First-principles data

Crystal; Symmetry; Case; Method; Remark; Result
ZnAuNi₂; I4/mmm, tetragonal; -; PBEsol+DMFT; -; "largest long-lived d-shell local moment in the paramagnetic state 0.179 μB; maximum short-time (τ = 0) d-shell moment 0.966 μB; QP mass enhancement 1.813"
MgVO3; Cmcm; -1% biaxial strain in the (010) plane; PBEsol+DMFT; -; "largest long-lived d-shell local moment in the paramagnetic state 1.012 μB; maximum short-time (τ = 0) d-shell moment 1.585 μB"
TiZr3S4Se4; P3m1; -; PBEsol+DMFT; -; "largest long-lived d-shell local moment in the paramagnetic state 0.067 μB; maximum short-time (τ = 0) d-shell moment 1.442 μB"
Ru₅AgCo₄; P4/mmm, tetragonal; -2% uniaxial deformation along [100]; PBEsol+DMFT; -; "largest long-lived d-shell local moment in the paramagnetic state 0.435 μB; maximum short-time (τ = 0) d-shell moment 1.585 μB; QP mass enhancement 1.544"
hexagonal Co₃N; -; -; PBEsol+DMFT; -; "largest long-lived d-shell local moment in the paramagnetic state 0.509 μB; maximum short-time (τ = 0) d-shell moment 1.553 μB; QP mass enhancement 2.046"
GaNiRhLi; F-43m, cubic; -; PBEsol+DMFT; -; "largest long-lived d-shell local moment in the paramagnetic state 0.095 μB; maximum short-time (τ = 0) d-shell moment 1.110 μB; QP mass enhancement 1.357"
Zn₂GaFe₅; P4/mmm, tetragonal; -; PBEsol+DMFT; -; "largest long-lived d-shell local moment in the paramagnetic state 1.920 μB; maximum short-time (τ = 0) d-shell moment 2.371 μB"
Co2NiPd; P21/m; on the lattice of Co2NiCu; PBEsol+DMFT; -; "largest long-lived d-shell local moment in the paramagnetic state 0.880 μB; maximum short-time (τ = 0) d-shell moment 1.645 μB; QP mass enhancement 2.225"
TiIn3C3; P63/mmc; on the lattice of ScIn3C3; PBEsol+DMFT; -; "largest long-lived d-shell local moment in the paramagnetic state 0.465 μB; maximum short-time (τ = 0) d-shell moment 1.580 μB; QP mass enhancement 1.374"
SnNiMn; P6₃/mmc, hexagonal; -; PBEsol+DMFT; -; "largest long-lived d-shell local moment in the paramagnetic state 3.233 μB; maximum short-time (τ = 0) d-shell moment 3.441 μB"
PdCu₂Cr; Fm-3m, cubic; -; PBEsol+DMFT; not the ground state; "largest long-lived d-shell local moment in the paramagnetic state 4.371 μB; maximum short-time (τ = 0) d-shell moment 4.447 μB"
L21 AlFeCo₂; -; +2.4% biaxial strain parallel to (110); PBEsol+DMFT; -; "largest long-lived d-shell local moment in the paramagnetic state 2.559 μB; maximum short-time (τ = 0) d-shell moment 2.773 μB"
anti-rutile Ti₂N; -; -; PBEsol+DMFT; -; "largest long-lived d-shell local moment in the paramagnetic state 0.105 μB; maximum short-time (τ = 0) d-shell moment 1.562 μB; QP mass enhancement 1.185"
NiCo₄; Immm, orthorhombic; +0.8% biaxial strain parallel to (100); PBEsol+DMFT; -; "largest long-lived d-shell local moment in the paramagnetic state 0.941 μB; maximum short-time (τ = 0) d-shell moment 1.663 μB; QP mass enhancement 2.443"
In₂Co₂Ir₂ZrHf; P-4m2, tetragonal; -2.4% biaxial strain parallel to (001); PBEsol+DMFT; -; "largest long-lived d-shell local moment in the paramagnetic state 0.738 μB; maximum short-time (τ = 0) d-shell moment 1.536 μB; QP mass enhancement 2.215"
Mn₂CrMgB₄; Pmmm, orthorhombic; -; PBEsol+DMFT; -; "largest long-lived d-shell local moment in the paramagnetic state 0.446 μB; maximum short-time (τ = 0) d-shell moment 1.924 μB; QP mass enhancement 1.450"
MnP-type VS; -; (010) plane strained biaxially by -2.4%, remaining dimensions unchanged; PBEsol+DMFT; -; "largest long-lived d-shell local moment in the paramagnetic state 0.370 μB; maximum short-time (τ = 0) d-shell moment 1.868 μB; QP mass enhancement 1.460"
Sn₂Co₄Cr₃; P-3m1, trigonal; -; PBEsol+DMFT; not the ground state; "largest long-lived d-shell local moment in the paramagnetic state 3.393 μB; maximum short-time (τ = 0) d-shell moment 3.654 μB"
Cu₂SiSe₄; I-42m, tetragonal; +0.8% biaxial strain parallel to (110); PBEsol+DMFT; -; "largest long-lived d-shell local moment in the paramagnetic state 0.025 μB; maximum short-time (τ = 0) d-shell moment 0.434 μB; QP mass enhancement 1.010"
MnFe₆Ge; P4/mmm, tetragonal; -; PBEsol+DMFT; -; "largest long-lived d-shell local moment in the paramagnetic state 2.364 μB; maximum short-time (τ = 0) d-shell moment 2.886 μB"
NbTa₂Hf₉O₃; P-3m1, trigonal; -; PBEsol+DMFT; -; "largest long-lived d-shell local moment in the paramagnetic state 0.120 μB; maximum short-time (τ = 0) d-shell moment 1.748 μB; QP mass enhancement 1.018"
Cu₄Ru₃; R3m, rhombohedral; -; PBEsol+DMFT; -; "largest long-lived d-shell local moment in the paramagnetic state 0.330 μB; maximum short-time (τ = 0) d-shell moment 1.581 μB; QP mass enhancement 1.233"
CrZr₄N₅; R-3m, rhombohedral; +2.4% uniaxial deformation along [0001]; PBEsol+DMFT; -; "largest long-lived d-shell local moment in the paramagnetic state 2.145 μB; maximum short-time (τ = 0) d-shell moment 2.588 μB"
NiPt₂Co₂; Imm2, orthorhombic; -2.25% biaxial strain parallel to (001); PBEsol+DMFT; -; "largest long-lived d-shell local moment in the paramagnetic state 1.108 μB; maximum short-time (τ = 0) d-shell moment 1.724 μB; QP mass enhancement 2.436"